* Zr5CN4 (#166): revPBE density of states within about 0.2 eV of the Fermi level 0.337 states/eV per atom